Crystal  Method  Closest atomic contact across the interface [Å]  Interfacial dipole energy [eV]
P4/mmm Ba2Nb5O9(001) on F-43m InAs(110)  r2SCAN+rVV10  3.24  -2.52
P63/mmc La(0001) on P42/mnm ZnF2(100)  r2SCAN+rVV10  2.34  -0.972